Crystal & Symmetry & System & Method & net spin moment [μB per atom] \\
\hline
Lu$_{3}$FeO$_{6}$ & Cmc2$_{1}$ & at the lattice parameters of La$_{3}$FeO$_{6}$ & HSE & 0.50 \\